Computed values

- amorphous mixed oxide of indium, gallium and zinc in the atomic proportions 1:3:6, O atom (bonded to 1 In, 2 Ga and 1 Zn at 1.84 to 2.19 Å), no defects, quench #6: HSE06 on r²SCAN geometries (remark: such values missed their lab check; a learned potential made the glass) C_Q (e²qQ/h) of ¹⁷O 2.89 MHz
- first transition state in the aqueous cleavage of the Ga-O bond of Ga(OH)2(H2O)-OSi(OH)3 (a cluster model of a silicate of Ga) by H3PO4, 3 further explicit waters, etchant at 1 mol/L, a path on which the metal first binds the new group; at this point: Ga-O forms and H transfer: ωB97M-V/SMD//B3LYP-D4 Ga-O WBO (bond to leaving group) 0.63, IAO charge on the central Ga atom 1.40 e, leaving O atom charge (IAO) -1.01 e, WBI of the forming Ga–O bond 0.05